DFT-r2SCAN gives rhombohedral Cd₆ZnS₃Te₄ (R3m) a calculated lowest direct band-gap energy E_dir of 0.489 eV.

DFT-r2SCAN gives orthorhombic Ba₄NiAsO₈ (Cmmm) (same cell size and shape as Ba₄NiSbO₈) a maximum atom-resolved spin moment of 1.041 Bohr magnetons.

r2SCAN+D3(BJ) gives monoclinic C₃H₉BrSn (P2₁/m) (remark: doubtful) a harmonic average of the effective mass of holes over crystal directions of 2.800 m0.

SevenNet-0 (machine-learned potential) gives tetragonal yttrium arsenate (I4₁/amd) a lowest optical-branch frequency at the BZ center (negative for an imaginary mode) of -457.8 cm⁻¹.

r2SCAN+D3(BJ) predicts that monoclinic CaCuO₂ (P2₁/m) (6 GPa) has a V/N of 11.4 Å3/atom.

MACE-MPA-0 (machine-learned potential) gives trigonal TiZr₆Bi (P3) a ΔHf of -0.11 eV per atom.

DFT (LDA) gives tetragonal Mn₂FeSn (P4/mmm) a calculated band gap of 0.00 eV.

PBEsol+SOC gives cubic MoCoSi (F-43m) (remark: doubtful: it includes the strain energy of another functional's geometry) a relative energy vs. the Pnma polymorph of 301.3 meV/atom.

PET-OMat-S+D3(BJ) (machine-learned potential) predicts that triclinic C₁₂H₄F₄Cl₂O₂ (P-1) (4 GPa) (remark: without LO-TO splitting) has an ω_max(Γ) of 3193 cm⁻¹.

DFT-HSE06 predicts that monoclinic CrV₃P₄ (Pm) (biaxially strained by +2% in the (001) plane, cell otherwise fixed) has a calculated band gap of 0.00 eV.

GLLB-SC gives orthorhombic BaAg₂SiO₃Se (Cmm2) (under biaxial strain of +1% in the (100) plane) a calculated lowest direct band-gap energy E_dir of 1.144 eV.

DFT-PBEsol gives rhombohedral CrInF₆ (R-3) a speed of sound (longitudinal, polycrystalline) of 3.910 km s⁻¹, a speed of sound (shear waves, polycrystal) of 2.564 km s⁻¹ and a θD from elastic constants of 354.7 K.

SOGGA gives orthorhombic OsCo₅Ga₆ (Immm) a mean density of states in a window of roughly ±0.4 eV centred on EF of 0.487 states/eV per atom.

DFT (LDA) predicts that monoclinic C₇H₆P₂ (P2₁) has a calculated lowest direct band-gap energy E_dir of 2.438 eV.

optPBE-vdW gives monoclinic Co₂Ni (C2/m) a mean density of states in a window of roughly ±0.2 eV centred on EF of 1.098 states/eV per atom, a spin polarization near EF of -72.57 % and a maximum atom-resolved spin moment of 1.658 Bohr magnetons.

DFT-HSE06 predicts that orthorhombic nickel selenite (Pnma) (under biaxial strain of -4.5% in the (001) plane) (remark: not the ground state) has a net magnetic moment μ of 0.40 μB per atom.